First-principles data

When IrHfSi (space group No. 189) is calculated with r2SCAN, the mean density of states in a window of roughly ±0.2 eV centred on E_F is 0.404 states/eV per atom.
We ran PBEsol on Ti2LaKO6 (space group No. 25) (+3.6% shear strain between [001] and [010]) (remark: doubtful) and found that its reciprocal of the direction-averaged inverse hole effective mass is 1.409 m0.
When HgCd4S2Te3 (space group No. 8) (+1% biaxial strain in the (100) plane) is calculated with PBE, the average volume per atom is 32 Å³/atom.
When InAl2GaPAs3 (space group Pm) (+1.5% biaxial strain in the (001) plane, other dimensions held) is calculated with PBE, the electron band mass is 0.06 m0.
When V9Co2As4 (space group P4/mbm) is calculated with PBE, the maximum site-projected spin moment is 0.000 μB.
When RuZrSi4 (space group No. 38) is calculated with PBEsol, the density is 5.778 g cm⁻³, the average nearest-neighbor distance ⟨d_NN⟩ is 2.507 angstrom, the lattice parameter along the a axis is 3.641 angstrom, the b is 3.635 angstrom, the c-axis length is 13.23 angstrom and the average distance from the Ru site to its 10 nearest neighbors is 2.589 angstrom.
We ran PET-MAD-S 1.6 (machine-learned potential) on rutile TiO2 (space group P42/mnm) (+1.5% shear strain between [001] and [100]) and found that its strain energy E_s is 0.909 meV/atom and its σ_shear is 1.842 GPa.
We ran rVV10 on PtHfSe4 (space group No. 10) (-0.5% biaxial strain in the (100) plane) and found that its average volume per atom is 24 Å³/atom.